Computed values

With SOGGA11, we obtain for Co2NiCu3Sn2 in Pm (+1% uniaxial strain along [001]) a density of states within about 0.2 eV of the Fermi level of 0.797 states/eV per atom, a spin polarisation near the Fermi level of -34.18 % and a largest spin moment on one atom of 0.863 μB.
With DFT (r2SCAN), we obtain for the Ir-Al compound IrAl2 in No. 225 (uniaxial [111] strain of +2%) a density of states within about 0.2 eV of the Fermi level of 0.399 states/eV per atom, a mean Fermi velocity of 8.871 10⁵ m/s, an energy relative to the unstrained cell of 2.817 meV/atom and a uniaxial stress, positive in tension of 2.759 GPa.
Calculations on Fe3Sn2Ge in P6/mmm (spins parallel) with r2SCAN+SOC yield a density of states within about 0.2 eV of the Fermi level of 0.528 states/eV per atom, a largest spin moment on one atom of 2.385 μB and a largest orbital moment on one atom, in size of 0.046 μB.
With DFT-PBEsol, we obtain for the Nb-Ru-Co compound Nb2RuCo3 in No. 166 (under biaxial strain of -1.5% in the (0001) plane) a density of states within about 0.2 eV of the Fermi level of 1.460 states/eV per atom, an energy relative to the unstrained cell of 8.783 meV/atom and a mean in-plane stress, positive in tension of -7.297 GPa.
With DFT (LDA), we obtain for the U-Co-Ga compound UCoGa in No. 189 (under biaxial strain of +0.8% in the (0001) plane) a density of states within about 0.2 eV of the Fermi level of 1.534 states/eV per atom, a spin polarisation near the Fermi level of 47.81 % and a largest spin moment on one atom of 0.890 μB.
Calculations on the Ni-Ag compound Ni3Ag in No. 221 with DFT (LDA) (remark: doubtful) yield a density of states within about 0.2 eV of the Fermi level of 1.628 states/eV per atom and a mean Fermi velocity of 2.133 10⁵ m/s.
Calculations on the Fe-Pt-Cd compound FePt3Cd2 in No. 123 (lattice fixed to that of FePt3Zn2) with DFT (r2SCAN) yield a density of states within about 0.2 eV of the Fermi level of 0.434 states/eV per atom, a spin polarisation near the Fermi level of -42.35 % and a largest spin moment on one atom of 3.294 μB.
With DFT (LDA), we obtain for delta2-MoN (+5.4% shear, axes [11-20] and [1-100]) a density of states within about 0.2 eV of the Fermi level of 0.468 states/eV per atom, a mean Fermi velocity of 6.896 10⁵ m/s, an energy relative to the unstrained cell of 17.50 meV/atom and a shear stress of 10.91 GPa.